alpha-MnS [Fm-3m], start: HSE06 / spin-polarised G₀W₀@HSE06 (with r2SCAN+U's spin-orbit coupling added) / HSE06+G0W0 band gap with spin-orbit coupling 3.40 eV / exchange splitting of the conduction band minimum from G0W0 on top of HSE06 including spin-orbit coupling 0.00 eV / energy of the lowest unoccupied d state above the CBM (G0W0 on HSE06, with SOC) 0.00 eV